Simulation summary

ZrFe3Co2 in Imm2; PBEsol+SOC; DOS near EF (about ±0.4 eV) 1.091 states/eV per atom; maximum spin magnetic moment on a single atom 2.823 μ_B; maximum absolute m_orb over all atomic sites 0.116 μ_B
SrNi2Al9 in P6/mmm; r2SCAN+rVV10; DOS near EF (about ±0.4 eV) 0.325 states/eV per atom
V5Ga in P2/m; HSE06; DOS near EF (about ±0.4 eV) 0.590 states/eV per atom
Sc4Bi2AsTe in Cmmm; r2SCAN; DOS near EF (about ±0.4 eV) 0.390 states/eV per atom; Γ-point frequency of the computational cell's topmost phonon branch 253.5 1/cm; energy of mixing ΔE_mix (reference states: Sc4Bi3Te and Sc4As3Te, both in space group Cmmm) 15.29 meV/atom